Compound & Space group & Method & Remark & Alloy formation enthalpy from the Fm-3m parent compounds Rb$_{2}$TiBr$_{6}$ and Rb$_{2}$TiCl$_{6}$ [meV atom⁻¹] \\
\hline
Rb2TiBrCl5 & I4mm & LDA & doubtful: it includes the strain energy of another functional's geometry & 3.169 \\